First-principles data

| crystal | symmetry | functional | calculated density [g/cm³] | decomposition energy (negative if stable) [meV atom⁻¹] | density of states at the Fermi level [per eV per atom] |
|---|---|---|---|---|---|
| CsSc₁₆Te₂₀ | P6̄m2 | PBEsol | 4.96 | 37 | 0.36 |